We ran r2SCAN+rVV10 on a 2-atom Cu cluster on bare RuO2(110) (lowest form found, unreacted with the surface) (remark: this method missed its lab check; the slab's magnetism may be an artefact) and found that its binding energy per atom against isolated adatoms (positive if bound) is 0.59 eV and its energy to detach one atom as an isolated adatom is 1.17 eV.